Simulation summary

r2SCAN+rVV10 gives a Cl atom (bonded to Ta, and to Mo of the surface; one of 2 alike) of intact adsorbed TaCl5 on clean Mo(110) (adsorbed at a surface density of 0.89 × 10¹⁴ per cm²) (remark: at best metastable, as a reacted form is lower) an internuclear distance of the chlorine-tantalum bond of 2.49 Å, a bond length between adsorbate Cl and surface Mo of 2.46 Å and a height above the topmost non-hydrogen atom of the adsorbate-free surface of 2.6 Å.

r2SCAN molecular dynamics predicts that the recoil ejection of Si(OH)2 from the surface of α-quartz SiO2(0001) with 9.7 geminal silanols per nm² (Si(OH)₂ recoiling as a unit along the outward normal, bound to the surface by 2 Si–O bonds, its Si initially 1.00 Å below the uppermost atom, 1.44 nm² supercell at 0 K) (remark: not checked against measurements; may be off, as the trajectory didn't conserve energy well; the threshold for a recoil of one of its atoms alone could be quite different) has a threshold recoil energy (at which the Si leaves as SiO(OH)2) of 16.6 eV.

HSE06 on r2SCAN geometries predicts that an O atom (bonded to 3 In and 1 Zn; 3.31 Å from the defect) at interstitial H (charge +1; as a hydroxyl; nearest metals Zn at 2.5 Å, Zn at 2.6 Å, In at 2.6 Å, In at 2.6 Å and Zn at 2.8 Å) in indium zinc oxide (amorphous, 1 In per 2 Zn) (remark: such values missed their lab check; a learned potential made the glass) has a C_Q (e²qQ/h) of ¹⁷O of 2.23 MHz.

harmonic transition-state theory on r2SCAN+rVV10//rev-vdW-DF2 gives the reaction CH* → C* + H* on Si-terminated hexagonal MoSi2(10-11) (remark: the same calculation in rev-vdW-DF2 missed its lab check on barriers) a log10 k_fwd (s⁻¹) at 200 °C of -3.5, a log10 k_fwd (s⁻¹) at 300 °C of -0.6, a log10 k_fwd (s⁻¹) at 400 °C of 1.5 and a log10 of the reverse rate constant in s⁻¹ at 300 °C, per site at unit coverages of -0.2.

r²SCAN predicts that an O atom (neighbours Ga at 1.79 Å (which has 3 O), In at 2.12 Å (5 O), In at 2.22 Å (7 O); 2.72 Å from the defect) at an O vacancy (charge +1; the missing O was bonded to 2 Ga; nearest metals Ga at 1.7 Å, Ga at 1.9 Å, Ga at 2.6 Å, In at 3.3 Å and In at 3.6 Å) in amorphous In-Ga oxide (In:Ga = 1:2) (remark: not checked against measurements; a learned potential made the glass; this form is never the stable one in HSE06) has an oxygen-17 isotropic hyperfine coupling (HFC) of -45.4 MHz, a smallest-magnitude ¹⁷O A-tensor principal component of -29.9 MHz, a ¹⁷O hyperfine principal value (intermediate in magnitude) of -30.7 MHz and a largest-magnitude principal value of the ¹⁷O hyperfine tensor of -75.6 MHz.

ωB97X-D3(BJ) gives the first-order saddle point on the gas-phase protolysis pathway from WOCl₄ + CH₃OH to WO(CH₃O)Cl₃ + HCl (singlet PES) a W···Cl separation in the bond undergoing cleavage of 2.75 Å, a Mayer bond order of the breaking W–Cl bond of 0.43, a H···O separation in the bond undergoing cleavage of 1.27 Å, a Mayer bond order of the breaking H–O bond of 0.34, an incipient W–O bond distance of 2.00 Å and a Mayer bond order of the incipient W···O bond of 0.75.

LAK on r2SCAN geometries predicts that an O atom (bonded to 2 In and 1 Zn; 3.11 Å from the defect) at interstitial H (charge -1; as H on metal; nearest metals In at 1.8 Å, In at 2.8 Å, Zn at 3.1 Å, Ga at 3.1 Å and Zn at 3.3 Å) in a-InGaZnO₄ model prepared by cooling at 270 K/ps (remark: such values missed their lab check; a learned potential made the glass; usually not the lowest form at this charge; the sign means little, as η is near 1) has a C_Q (e²qQ/h) of ¹⁷O of -4.94 MHz.

ωB97M-V//ωB97X-D3(BJ) predicts that the gas-phase dissociation GaH(AsH3) → GaH + AsH3 (remark: not checked against measurements) has a 0 K bond dissociation energy of 0.15 eV.

CCSD(T)//ωB97X-D3(BJ) gives the gas-phase dissociative ionization e⁻ + As(vinyl)3 → As(vinyl)2⁺ + C2H3 + 2 e⁻ (remark: not checked against measurements) a thermochemical threshold Eth(0 K) of 10.33 eV.

rev-vdW-DF2//r2SCAN+rVV10 predicts that the reaction O-H* + MoCl5 → O-MoCl4* + HCl at a full inhibitor layer of butyl(dimethylamino)dimethylsilane (bound by SiMe2(nBu)(NMe2) + H* → SiC6H15* + C2H7N; 2.7 per nm²), less one molecule per cell, on OH-terminated amorphous Al₂O₃ (7.2 OH nm⁻²) (lateral cell area: 1.11 nm²) (remark: not checked against measurements; one patch of a glass that a learned potential made; the reference layer relaxed to a lower form; the separated products may be too high; the slab has a lower form) has an overall reaction energy, separated reactants to separated products of -0.44 eV.

rev-vdW-DF2//r2SCAN+rVV10 gives the reaction O-H* + MoO2Cl2 → O-MoO2Cl* + HCl at a full inhibitor layer of trimethoxy(propyl)silane (bound by Si(nPr)(OMe)3 + H* → SiC5H13O2* + CH4O; 2.5 per nm²), less one molecule per cell, on OH-terminated amorphous HfO₂ (6.7 OH nm⁻²) (lateral cell area: 1.19 nm²) (remark: not checked against measurements; one patch of a glass that a learned potential made) a ΔE_rxn (separated reactants → adsorbed products) of -0.93 eV.

RPBE//r2SCAN+rVV10 gives the removal of one surface atom as ZnF2(g) on initially bare wurtzite ZnO(10-10) slab with 6.0 adsorbed HF per nm² (lateral cell area of 1.34 nm²) (remark: not checked against measurements; a rebuilt layer, which a real surface needn't reach; an upper bound) a ΔE_rem (minimum over sites found, any ligands supplied by the surface) of 2.09 eV.

ωB97M-V//r2SCAN+rVV10 predicts that the reaction Ge2H6(g) + H* → GeH3* + GeH4(g) (exchange with a surface group; the molecule's Ge atom gives one of its own H atoms to the leaving group, and takes the surface's) at a surface Si atom on H-terminated Si(110) (1.25 nm² slab cell) (remark: not checked against measurements; a lower path may exist) has an activation energy from the adsorbed state of 1.65 eV, a ΔE‡ measured from the infinitely separated reactants of 1.35 eV, an Eb,rev referenced to the adsorbed products of 1.65 eV and an overall barrier height, largest energy difference between any state and a later, higher one, counting desorption of 1.65 eV.

ωB97X-D3(BJ) gives gaseous MoSCl3⁻ (triplet, anion of: trichlorosulfidomolybdenum) a distance between the molybdenum and sulfur atoms of 2.113 Å, a center-to-ligand Mo-Cl separation of 2.317 Å, an angle subtended at Mo by two Cl atoms of 105 degrees and a Cl–Mo–S interatomic angle of 114 degrees.

r²SCAN predicts that B3-type GaN with cation-site occupancies of 6.25% Zn and 2.08% Mo (no applied stress, one SQS realization with cell contents Ga₄₄Zn₃MoN₄₈) (remark: not checked against measurements) has an energy relative to the wurtzite phase of 3.2 meV per formula unit.

r²SCAN predicts that NiAs-type PtBi (P63/mmc) (remark: not checked against measurements) has a ballistic conductance per unit area across the (0001) plane of 0.693 ×10¹⁵ S/m², a ballistic conductance per unit area across the (10-10) plane of 0.801 ×10¹⁵ S/m², a ballistic conductance per unit area across the (11-20) plane of 0.815 ×10¹⁵ S/m², a ballistic conductance per unit area across the (10-11) plane of 0.762 ×10¹⁵ S/m² and an average Sharvin conductance per unit area over all plane orientations of 0.757 ×10¹⁵ S/m².

LAK on r2SCAN geometries predicts that a Zn atom (bonded to 4 O; 3.75 Å from the defect) at an O vacancy holding two H (charge +2; as one H on metal and a hydroxyl; the missing O was bonded to 1 In and 3 Zn; nearest metals Zn at 2.0 Å, Zn at 2.3 Å, Zn at 2.4 Å, In at 2.4 Å and Zn at 3.2 Å) in indium zinc oxide (amorphous, 1 In per 3 Zn) (remark: such values missed their lab check; a learned potential made the glass) has a ⁶⁷Zn C_Q of -17.6 MHz.

PBE0-D3(BJ)//ωB97X-D3(BJ) gives the gas-phase DEA channel Nb(NH₂)₃ + e⁻ → Nb(NH₂)₂⁻ + NH₂ (remark: not checked against measurements) a thermochemical threshold Eth(0 K) of 3.53 eV.

ωB97M-V//ωB97X-D3(BJ) gives the reactant complex of the gas-phase reaction Hf(CH3O)3Cp + SiF(OH)(OSiH3)2 → Hf(OSiF(OSiH3)2)(CH3O)3 + CpH (singlet; second reactant: a molecular model of a silanol beside a fluoride; surface modeled: silica) (remark: not checked against measurements) an enthalpy relative to the separated reactants at 298 K of -69.9 kJ mol⁻¹.

scalar-relativistic r2SCAN gives an isolated pair of neutral P and Fe atoms (lowest electronic state found, spin-unrestricted) a ⟨S²⟩ at 1.8 Å of 8.82 and a ⟨S²⟩ at 2 Å of 8.87.

CCSD(T)//ωB97X-D3(BJ) predicts that the gas-phase dissociative ionization e⁻ + BEt3 → BEt2 + C2H5⁺ + 2 e⁻ (remark: not checked against measurements) has a thermochemical threshold Eth(0 K) of 12.35 eV.

optB88-vdW//rev-vdW-DF2 predicts that cyclo[CH(CH(CH3)2)CH2CH2CH(CH3)CH2CH2] adsorbed on Ru(0001) (remark: the same calculation in rev-vdW-DF2 missed its lab check) has an adsorption energy E_ads (negative = bound) of -1.23 eV and an E_form using CH₄ gas and H₂ gas as references of 5.01 eV.

GGA-PBEsol gives polar orthorhombic (Pca21) Hf0.5Zr0.5O2 with Ce on 6.25% of the cation sites ((001) film at +2% biaxial strain, one quasi-random Hf15Zr15Ce2O64 cell, uniform polarization reversal with oxygen crossing the cation planes, through Pbcm) (remark: the same calculation in r2SCAN+rVV10 missed its lab check; real films switch at far lower fields) an intrinsic coercive field from the maximum slope of the switching path, forward of 15.0 MV/cm and an intrinsic coercive field for backward switching, from the steepest slope of the energy path of 15.0 MV/cm.

GGA-PBEsol gives Zr at the Σ9 (221)[1-10] symmetric tilt grain boundary in fcc Cu (one solute atom per 0.77 nm²) (remark: the same calculation in r2SCAN missed its lab check) a minimum segregation energy over all sites, relative to a substitutional site in bulk Cu (negative if bound) of -0.74 eV.